Simulation summary

| Crystal | Symmetry | System | Method | Remark | Result |
|---|---|---|---|---|---|
| O DB with two Hf back bonds near the amorphous HfO2/monolayer WS2 interface | - | 1.2 Å into the amorphous HfO2 from interface 1, total charge 0, reaction: O-H + H′2 → O-H′ + HH′ | RPBE | one path at one site in one model; not checked against measurements | E_a,fwd 1.30 eV; reverse barrier 1.30 eV; reaction energy 0.00 eV |
| BN | F-43m | interstitial H next to interstitial H, charge +1, spin 1/2, about C3v symmetry, nucleus: N with 4 B at 1.51 to 1.58 Å, 2.01 Å from the atom with the most spin, mean of 3 alike | HSE06 | this charge is never the stable one | ¹⁴N HFC principal value A_ii (lowest in magnitude) 3.05 MHz; principal component of A(¹⁴N) with the second-largest magnitude 3.29 MHz; ¹⁴N hyperfine A-tensor eigenvalue with the largest absolute value 11.3 MHz; core polarisation term of the ¹⁴N isotropic HFCC -1.88 MHz |
| monoclinic hafnium oxide | - | S-Cu pair (S_O–Cu_i), charge -1, on the O site with 3 Hf at 2.04 to 2.14 Å, atom: Cu with 3 O at 1.97 to 2.42 Å, 1 S at 2.49 Å and 5 Hf at 2.63 to 2.84 Å, part of the defect | HSE06 ΔSCF on r²SCAN geometries | such values missed their lab check, which had only other elements | ΔE_B(Cu 2p) relative to Cu_Hf (q = -3) 2.63 eV |
| reaction Ru(CH3)Cp(CO)2* → Ru(CH3)(CO)2* + (Cp)* on Ru(0001) precovered with 7.5 CO per nm² | - | A = 1.59 nm² | optB88-vdW//rev-vdW-DF2 | the same calculation in rev-vdW-DF2 missed its lab check on clean surfaces' barriers; the barrier may be too high, as the path starts above the reactants' lowest state; the path may rise further; only an estimate, as no saddle converged | forward activation barrier from the adsorbed reactant 1.29 eV; transition-state energy referenced to the vapour-phase reactant -0.93 eV |